DFT results

DFT-HSE06 predicts that a Ba–Ta defect pair (BaHf–TaHf) in m-HfO₂ (M_tot = 0 μ_B at q = -1, M_tot = 1 μ_B at q = -2) (remark: the host also self-traps holes; such values missed their lab check) has an emission bandwidth at 0 K for hole capture by a center of charge -2 of 0.50 eV.
DD-r2SCAN predicts that a C–vacancy defect pair (CSi–VSi) in 4H-SiC (first defect on the hexagonal (h) and second on the cubic (k) Si site, net magnetic moment 3 μB when the charge is -1 and 2 μB when it is -2) (remark: the spin is unsure; such values missed their lab check) has an emission bandwidth at 0 K for hole capture by a center of charge -2 of 0.39 eV.
DD-r2SCAN predicts that a N–O defect pair (Nᵢ–Oᵢ) in Si (M_tot = 1 μ_B at q = 0, M_tot = 0 μ_B at q = -1) (remark: one charge is never the lowest (negative U); such values missed their lab check) has an emission bandwidth at 0 K for hole capture by a center of charge -1 of 0.14 eV.